Computed values

compound, symmetry, system, functional, hole mass (harmonic mean over directions) [m_e]
W2Mo2Se3Te5, P3m1, uniaxial [0001] strain of +2%, LDA, 0.739